[r2SCAN] Sc2Pd3Al (#164): unscreened Drude plasma energy = 4.58 eV, lowest principal unscreened plasma frequency = 4.45 eV, energy of the lowest-lying plasmon = 12.30 eV, localized surface plasmon resonance quality factor −ε_1/ε_2 at 633 nm = 1.1, α_s (opaque sample) = 37 %, VLT (10 nm film) = 57 %
[r2SCAN] MgPd15Cu4 (#123): unscreened Drude plasma energy = 5.45 eV, lowest principal unscreened plasma frequency = 5.13 eV, localized surface plasmon resonance quality factor −ε_1/ε_2 at 633 nm = 0.69, α_s (opaque sample) = 27 %, VLT (10 nm film) = 24 %, spectral extent of optical hyperbolicity = 0.00 eV
[r2SCAN] Hf5ZrC4 (#12): unscreened Drude plasma energy = 2.67 eV, lowest principal unscreened plasma frequency = 1.92 eV, energy of the lowest-lying plasmon = 20.29 eV, α_s (opaque sample) = 50 %, VLT (10 nm film) = 34 %, spectral extent of optical hyperbolicity = 0.00 eV
[r²SCAN+rVV10] In3Se (#65): unscreened Drude plasma energy = 5.64 eV, lowest principal unscreened plasma frequency = 5.41 eV, energy of the lowest-lying plasmon = 12.65 eV, localized surface plasmon resonance quality factor −ε_1/ε_2 at 633 nm = 0.35, α_s (opaque sample) = 36 %, VLT (10 nm film) = 26 %
[r2SCAN] RhZn (#12): unscreened Drude plasma energy = 5.27 eV, lowest principal unscreened plasma frequency = 3.88 eV, energy of the lowest-lying plasmon = 13.10 eV, localized surface plasmon resonance quality factor −ε_1/ε_2 at 633 nm = 0.21, α_s (opaque sample) = 35 %, VLT (10 nm film) = 17 %
[r2SCAN] Sc8O3N5 (#166): unscreened Drude plasma energy = 5.38 eV, lowest principal unscreened plasma frequency = 5.22 eV, energy of the lowest-lying plasmon = 2.26 eV, transparency bandwidth above the plasmon resonance = 1.05 eV, localized surface plasmon resonance quality factor −ε_1/ε_2 at 633 nm = 2.1, α_s (opaque sample) = 38 %
[r2SCAN] Y2Ti2Ge2N (#139): unscreened Drude plasma energy = 2.81 eV, lowest principal unscreened plasma frequency = 2.42 eV, energy of the lowest-lying plasmon = 16.18 eV, α_s (opaque sample) = 51 %, VLT (10 nm film) = 26 %, spectral extent of optical hyperbolicity = 0.00 eV
[r2SCAN] Au3Ge2 (#63): unscreened Drude plasma energy = 5.58 eV, lowest principal unscreened plasma frequency = 4.48 eV, energy of the lowest-lying plasmon = 11.72 eV, localized surface plasmon resonance quality factor −ε_1/ε_2 at 633 nm = 0.82, α_s (opaque sample) = 26 %, VLT (10 nm film) = 17 %
[r2SCAN] Ti2Pt9Cu (#123): unscreened Drude plasma energy = 4.19 eV, lowest principal unscreened plasma frequency = 3.79 eV, α_s (opaque sample) = 36 %, VLT (10 nm film) = 10 %, spectral extent of optical hyperbolicity = 0.00 eV, mean imaginary part of the interband dielectric function from 800 to 2500 nm = 42
[r2SCAN] Ca2Ag3InGe4 (P-4m2): unscreened Drude plasma energy = 4.36 eV, lowest principal unscreened plasma frequency = 1.91 eV, energy of the lowest-lying plasmon = 13.04 eV, α_s (opaque sample) = 43 %, VLT (10 nm film) = 27 %, spectral extent of optical hyperbolicity = 0.25 eV
[r2SCAN] Ta2Nb3 (#69): unscreened Drude plasma energy = 8.08 eV, lowest principal unscreened plasma frequency = 7.43 eV, energy of the lowest-lying plasmon = 13.70 eV, localized surface plasmon resonance quality factor −ε_1/ε_2 at 633 nm = 0.19, α_s (opaque sample) = 31 %, VLT (10 nm film) = 29 %
[r2SCAN] Hf4Fe5Al (P4/mmm): unscreened Drude plasma energy = 3.16 eV, lowest principal unscreened plasma frequency = 1.38 eV, energy of the lowest-lying plasmon = 18.85 eV, α_s (opaque sample) = 46 %, VLT (10 nm film) = 23 %, spectral extent of optical hyperbolicity = 0.00 eV
[r2SCAN] Y3Mg3PdGe2 (P-62m): unscreened Drude plasma energy = 2.40 eV, lowest principal unscreened plasma frequency = 1.68 eV, energy of the lowest-lying plasmon = 14.08 eV, α_s (opaque sample) = 49 %, VLT (10 nm film) = 24 %, spectral extent of optical hyperbolicity = 0.00 eV
[r2SCAN] MgAlB4 (#71): unscreened Drude plasma energy = 6.98 eV, lowest principal unscreened plasma frequency = 6.72 eV, localized surface plasmon resonance quality factor −ε_1/ε_2 at 633 nm = 0.70, α_s (opaque sample) = 34 %, VLT (10 nm film) = 55 %, spectral extent of optical hyperbolicity = 0.00 eV
[r²SCAN+rVV10] InTaS2 (#194): unscreened Drude plasma energy = 3.18 eV, lowest principal unscreened plasma frequency = 2.59 eV, energy of the lowest-lying plasmon = 20.11 eV, α_s (opaque sample) = 57 %, VLT (10 nm film) = 45 %, spectral extent of optical hyperbolicity = 0.00 eV
[r2SCAN] Pt3B (#17): unscreened Drude plasma energy = 5.60 eV, lowest principal unscreened plasma frequency = 3.81 eV, localized surface plasmon resonance quality factor −ε_1/ε_2 at 633 nm = 0.25, α_s (opaque sample) = 36 %, VLT (10 nm film) = 24 %, mean imaginary part of the interband dielectric function from 800 to 2500 nm = 38
[r2SCAN] CaAuZnAl2 (#44): unscreened Drude plasma energy = 6.32 eV, lowest principal unscreened plasma frequency = 5.87 eV, energy of the lowest-lying plasmon = 11.71 eV, localized surface plasmon resonance quality factor −ε_1/ε_2 at 633 nm = 0.48, α_s (opaque sample) = 33 %, VLT (10 nm film) = 29 %
[r2SCAN] Hf3TaC2As2 (#156): unscreened Drude plasma energy = 3.63 eV, lowest principal unscreened plasma frequency = 2.86 eV, energy of the lowest-lying plasmon = 20.52 eV, α_s (opaque sample) = 49 %, VLT (10 nm film) = 31 %, spectral extent of optical hyperbolicity = 0.00 eV
[r2SCAN] LaPt4GaAl2 (#166): unscreened Drude plasma energy = 4.71 eV, lowest principal unscreened plasma frequency = 2.66 eV, energy of the lowest-lying plasmon = 15.55 eV, localized surface plasmon resonance quality factor −ε_1/ε_2 at 633 nm = 0.47, α_s (opaque sample) = 37 %, VLT (10 nm film) = 27 %
[r²SCAN+rVV10] Ca2PdBi2 (#12): unscreened Drude plasma energy = 3.08 eV, lowest principal unscreened plasma frequency = 2.01 eV, energy of the lowest-lying plasmon = 11.05 eV, α_s (opaque sample) = 52 %, VLT (10 nm film) = 44 %, spectral extent of optical hyperbolicity = 0.00 eV
[r2SCAN] Ca5Mg3 (Cmmm): unscreened Drude plasma energy = 3.37 eV, lowest principal unscreened plasma frequency = 3.10 eV, energy of the lowest-lying plasmon = 9.33 eV, localized surface plasmon resonance quality factor −ε_1/ε_2 at 633 nm = 2.4, α_s (opaque sample) = 25 %, VLT (10 nm film) = 57 %
[r2SCAN] Y3HfRu4 (#166): unscreened Drude plasma energy = 5.86 eV, lowest principal unscreened plasma frequency = 5.75 eV, energy of the lowest-lying plasmon = 11.77 eV, α_s (opaque sample) = 43 %, VLT (10 nm film) = 34 %, spectral extent of optical hyperbolicity = 0.00 eV
[r2SCAN] Rh5IrPt4 (#123): unscreened Drude plasma energy = 7.00 eV, lowest principal unscreened plasma frequency = 5.89 eV, localized surface plasmon resonance quality factor −ε_1/ε_2 at 633 nm = 1.1, α_s (opaque sample) = 18 %, VLT (10 nm film) = 12 %, spectral extent of optical hyperbolicity = 0.00 eV
[r2SCAN] MgZnAl14 (Amm2): unscreened Drude plasma energy = 9.16 eV, lowest principal unscreened plasma frequency = 8.74 eV, energy of the lowest-lying plasmon = 15.54 eV, localized surface plasmon resonance quality factor −ε_1/ε_2 at 633 nm = 3.3, α_s (opaque sample) = 7 %, VLT (10 nm film) = 8 %
[r2SCAN] Ca2Ni4InAs3 (P-4m2): unscreened Drude plasma energy = 4.39 eV, lowest principal unscreened plasma frequency = 4.13 eV, energy of the lowest-lying plasmon = 15.09 eV, localized surface plasmon resonance quality factor −ε_1/ε_2 at 633 nm = 0.36, α_s (opaque sample) = 44 %, VLT (10 nm film) = 44 %
[r2SCAN] La2Pd3AlSi4 (#115): unscreened Drude plasma energy = 4.45 eV, lowest principal unscreened plasma frequency = 2.45 eV, energy of the lowest-lying plasmon = 15.19 eV, α_s (opaque sample) = 46 %, VLT (10 nm film) = 28 %, spectral extent of optical hyperbolicity = 0.00 eV
[r2SCAN] Sr2PdPtZn (Imm2): unscreened Drude plasma energy = 4.64 eV, lowest principal unscreened plasma frequency = 3.77 eV, energy of the lowest-lying plasmon = 7.20 eV, localized surface plasmon resonance quality factor −ε_1/ε_2 at 633 nm = 0.17, α_s (opaque sample) = 45 %, VLT (10 nm film) = 41 %
[r2SCAN] La2NiGaSi2 (#44): unscreened Drude plasma energy = 2.73 eV, lowest principal unscreened plasma frequency = 2.36 eV, energy of the lowest-lying plasmon = 13.72 eV, α_s (opaque sample) = 51 %, VLT (10 nm film) = 27 %, spectral extent of optical hyperbolicity = 0.00 eV
[r2SCAN] LaMgPd2Ga (#119): unscreened Drude plasma energy = 4.85 eV, lowest principal unscreened plasma frequency = 3.96 eV, energy of the lowest-lying plasmon = 11.89 eV, localized surface plasmon resonance quality factor −ε_1/ε_2 at 633 nm = 0.79, α_s (opaque sample) = 33 %, VLT (10 nm film) = 41 %
[r2SCAN] Zr2Ni9Sb (#123): unscreened Drude plasma energy = 1.95 eV, lowest principal unscreened plasma frequency = 1.24 eV, energy of the lowest-lying plasmon = 15.83 eV, localized surface plasmon resonance quality factor −ε_1/ε_2 at 633 nm = 0.04, α_s (opaque sample) = 40 %, VLT (10 nm film) = 18 %
[r2SCAN] Ca2AgAu4Al3 (P-4m2): unscreened Drude plasma energy = 5.46 eV, lowest principal unscreened plasma frequency = 4.16 eV, energy of the lowest-lying plasmon = 8.45 eV, localized surface plasmon resonance quality factor −ε_1/ε_2 at 633 nm = 1.4, α_s (opaque sample) = 24 %, VLT (10 nm film) = 34 %
[r2SCAN] V5GaAl2 (#139): unscreened Drude plasma energy = 3.19 eV, lowest principal unscreened plasma frequency = 3.06 eV, energy of the lowest-lying plasmon = 18.56 eV, α_s (opaque sample) = 41 %, VLT (10 nm film) = 20 %, spectral extent of optical hyperbolicity = 0.00 eV